DFT results

## amorphous In-Zn oxide (In:Zn = 5:1), O atom (bonded to 4 In; 3.97 Å from the defect) (the higher in coupling of 2 such) at an O vacancy (charge +2; the missing O was bonded to 4 In; nearest metals In at 2.1 Å, In at 2.2 Å, In at 2.3 Å, In at 2.3 Å and In at 3.4 Å)
LAK on r2SCAN geometries results
remark: such values missed their lab check; a learned potential made the glass; includes a lasting rearrangement of the glass
C_Q (e²qQ/h) of ¹⁷O: 2.26 MHz